crystal  space group  case  method  result
Zr2V3Si4  Pnma  (010) surface  r²SCAN  E_surf 2.12 J/m2
orthorhombic Ta2Ti3B6  Cmmm, orthorhombic  (010) face  r²SCAN  energy of hydrogen adsorption with the regularized-restored SCAN (r²SCAN) functional -1.17 eV; ΔE_ads(OH) at the r²SCAN level -2.374 eV; difference in adsorption energy (H minus OH) at the r2SCAN level 1.21 eV
CaZn3O4  Cm  (10-1) surface  r²SCAN  E_surf 0.92 J/m2
orthorhombic Zn2Cd3TeSe4  Imm2, orthorhombic  -  HSE06 with spin-orbit coupling  HSE06 direct–fundamental gap difference including SOC 0.00 eV; decrease in the HSE06 bandgap on including SOC 0.07 eV
orthorhombic Ni5ThSi3  Cmcm, orthorhombic  (113) face  the study of adsorption in HSE06+D4 (starting from r2SCAN's structures)  hydrogen adsorption energy E_ads at the HSE06-D4 level -0.92 eV; energy of adsorption of CO from the D4-corrected HSE06 hybrid functional -2.19 eV; HSE06+D4 adsorption energy difference ΔE_H* − ΔE_CO* 1.27 eV
monoclinic Ti6N5  C2/m, monoclinic  (131) face  r²SCAN  E_surf 1.64 J/m2
tetragonal magnesium indium telluride (MgIn2Te4)  I-4, tetragonal  -  HSE  calculated energy gap 2.01 eV
hexagonal Bi3GaNd5  P63/mcm, hexagonal  (0001) face  r2SCAN+rVV10  E_surf 1.12 J/m2